Within GW (G0W0@PBEsol), Li₈S₃O (space group Pm-3m, cubic) (under biaxial strain of +2.25% in the (001) plane) is found to have a theoretical minimum direct energy gap of 4.597 eV.